DFT results

Q: What does r2SCAN+SOC give for PdPtTe3S (P3m1, #156)?
A: The density of states within about 0.2 eV of the Fermi level is 0.501 states/eV per atom.

Q: What does DFT-LDA give for α-GeTe (R3m) (+1.8% shear strain between [11-20] and [1-100])?
A: The calculated band gap is 0.24 eV.
Experiment gives unstrained GeTe (R3m) an optical gap of 0.8 eV (crystalline, approximate absorption edge, probably Burstein-shifted above the true gap).

Task: estimate the PET-OMat-S (machine-learned potential) result for BSiAsN4 (R3).
Answer: bulk modulus 179 GPa

Task: estimate the HSE06 hybrid DFT result for rutile stannic oxide (P42/mnm, #136) (+1.2% isotropic strain within the (110) plane).
Answer: calculated band gap 2.54 eV
In experiments on unstrained SnO2 (rutile, P42/mnm), the band gap is 3.59 eV.

Task: estimate the r2SCAN meta-GGA result for intermetallic Ti2TaW3 (P3m1, #156).
Answer: resistivity times mean free path, ρλ (along c) 9.132 10⁻¹⁶ Ω m²

Task: estimate the vdW-DF-C09 result for Rb2MgCdF6 (Fm-3m) (remark: without LO-TO splitting).
Answer: top optical phonon 498 cm⁻¹

Q: What does rVV10 give for TiMoS3Te (P3m1)?
A: The net moment is 0.02 μB per atom.

Task: estimate the HSE06 hybrid DFT result for Al4CdSb4Se (R3m, #160).
Answer: mean electron mass 0.15 electron masses

Q: What does HISS+SOC give for intermetallic AgAu2Al (Cm, #8)?
A: The calculated band gap is 0.00 eV.

Task: estimate the SevenNet-0 (machine-learned potential) result for L12 PdNi3.
Answer: energy of formation 0.07 eV per atom

Task: estimate the r2SCAN meta-GGA result for Zn3Cd3S2Se4 (P3m1, #156).
Answer: energy of formation -0.80 eV per atom

Q: What does PET-OMat-S (machine-learned potential) give for lanthanum lutetium cobalt silicide (LaLuCo2Si2) (Imma, #74) (uniaxially strained by -1.2% along [100]) (remark: doubtful: it relaxed to a cell whose proportions differ from the given one's by over 8%)?
A: The energy relative to the unstrained cell is 1.273 meV/atom and the uniaxial stress, positive in tension is -1.899 GPa.

Task: estimate the GGA-PBEsol result for magnesium zinc cadmium sulfide (Mg4ZnCdS6) (C2/m, #12) (under 10 GPa).
Answer: lowest optical phonon at the zone centre (negative if imaginary) 83.64 cm⁻¹, mean electronic relative permittivity 6.634 and long-wavelength refractive index (mean over directions) 2.576

Q: What does GGA-PBEsol give for iridium indium oxide (IrInO4) (P21/c, #14)?
A: The volume is 11.7 Å³ per atom.

Q: What does r2SCAN meta-GGA give for intermetallic ScNi4Cd (F-43m, #216)?
A: The energy of formation is -0.35 eV per atom.

Q: What does r2SCAN meta-GGA give for intermetallic YTi2Rh3 (P4/mmm, #123) (fixed YHf2Rh3 cell)?
A: The mean distance to the nearest neighbour is 2.768 Å and the mean distance from the Ti site to its 8 nearest neighbours is 2.725 Å.

Q: What does r2SCAN meta-GGA give for KNa2P (Pmmn) (+0.75% biaxial strain in the (001) plane)?
A: The volume is 28.1 Å³ per atom.

Q: What does HISS+SOC give for platinum rhodium boride (PtRhB2) (I-4m2, #119) (under 4.5 GPa)?
A: The volume is 12.8 Å³ per atom.

Task: estimate the GGA-PBEsol result for barium hexafluoroplumbate (BaPbF6) (R-3, #148) (applied [1-100]–[0001] shear of +2.25%).
Answer: static permittivity 11.6

Task: estimate the PET-MAD-S 1.6 (machine-learned potential) result for In3Al2P4Sb (R3m).
Answer: lowest optical phonon at the zone centre (negative if imaginary) 32.70 cm⁻¹

Task: estimate the r2SCAN meta-GGA result for intermetallic TaNiCo3Cu (R3m, #160).
Answer: density 11.05 g/cm³, mean distance to the nearest neighbour 2.443 Å, lattice constant a 4.615 Å, lattice constant c 11.73 Å, mean distance from Cu to its 6 nearest neighbours 2.366 Å and mean distance from Co to its 6 nearest neighbours 2.327 Å

Q: What does r2SCAN+SOC give for intermetallic RhRu (Pm-3m, #221) (fixed RhAl cell)?
A: The density of states within about 0.2 eV of the Fermi level is 1.854 states/eV per atom.

Q: What does PBEsol+DMFT give for NbTiCAs (P-6m2, #187)?
A: The largest lasting moment of a d shell in the paramagnet is 0.073 μB, the largest instantaneous moment of a d shell is 1.693 μB and the mass enhancement of the quasiparticles is 1.089.

Task: estimate the HSE06 hybrid DFT result for ruthenium zinc silicide (Ru6ZnSi) (P4/mmm, #123).
Answer: volume 13.1 Å³ per atom

Q: What does r2SCAN meta-GGA give for Ti2CO (R3m, #160)?
A: The lattice constant a is 2.975 Å, the lattice constant c is 15.72 Å, the density is 5.117 g/cm³ and the mean distance to the nearest neighbour is 2.109 Å.

Task: estimate the r2SCAN meta-GGA result for Zn4BeS4Se (R3m, #160).
Answer: density 4.135 g/cm³, mean distance to the nearest neighbour 2.279 Å, lattice constant a 3.777 Å, lattice constant c 46.59 Å and mean distance from the Be site to its 4 nearest neighbours 2.227 Å

Task: estimate the GGA-PBEsol result for intermetallic Co4FeRu3 (Im-3m, #229).
Answer: net moment 1.46 μB per atom

Q: What does HSE06+D3 give for C2BrNO (P-1) (at 1.5 GPa) (remark: doubtful: two programs disagree under rVV10)?
A: The lattice constant a is 3.895 Å.

Q: What does GGA-PBEsol give for wurtzite CdTe (P63mc) (+1% uniaxial strain along [0001], other dimensions held)?
A: The energy relative to the unstrained cell is 0.552 meV/atom and the uniaxial stress, positive in tension is 0.710 GPa.

Task: estimate the HSE06 hybrid DFT result for silver mercury indium sulfide (AgHg2InS4) (I-42m, #121).
Answer: calculated band gap 0.90 eV

Task: estimate the GGA-PBEsol result for Ga5B3Sb8 (R3m, #160).
Answer: bulk modulus 64 GPa

Task: estimate the rVV10 result for Sn2PtSe6 (P-31m).
Answer: elastic constant C13 20.48 GPa, elastic constant C33 29.22 GPa, elastic constant C44 7.71 GPa and Poisson's ratio (Hill average) 0.287